Q: What does r²SCAN+D3(BJ) give for V₃ReS₈ (space group Pmm2)?
A: The density of states within about 0.4 eV of the Fermi energy is 0.164 states/eV per atom, the spin polarization near the Fermi level is -38.65 % and the largest local magnetic moment (spin contribution) is 0.866 Bohr magnetons.